DFT results

[PBEsol] cubic RbBO₂ (space group Fd3̄m, no. 227) (remark: without LO-TO splitting): maximum zone-center phonon frequency (no LO-TO splitting) = 991 cm-1
[r²SCAN+rVV10] TaO2(CNO) (space group P4mm): net magnetization = 0.0 μ_B/atom
[time-dependent LDA] Re3B (space group Cmcm): main peak position of the TDDFT energy-loss function = 28.9 eV
[HSE06+D3] NH4GaBr4 (space group I41/a): theoretical lowest direct bandgap = 4.51 eV, theoretical density = 3.34 g/cm^3
[HSE06] cubic MoSeBr (space group F4̄3m, no. 216): theoretical band gap = 1.7 eV
[r²SCAN] tetragonal BaZrSe₂ (space group P4/mmm, no. 123): cell volume per atom = 29 Å³ per atom
[r²SCAN+rVV10] tetragonal TlAuS₂ (space group I4̄2d, no. 122): formation energy per atom = 0.0 eV/atom
[r²SCAN+rVV10] BeCdSiP4 (space group I-4): net magnetization = 0.0 μ_B/atom